| compound | system | functional | min. S-Mo interatomic distance, d$_{min}$ [Å] | Q$_{Bader}$ of solute S [e] | increase in normal expansion over the pure, solute-free grain boundary [Å] |
|---|---|---|---|---|---|
| S-decorated Σ13(431)/[$\bar{1}$11] STGB in bcc-Mo | at interstitial sites, 0.99 atoms nm⁻² of solute | DFT-r2SCAN | 2.32 | -1.24 | 0.11 |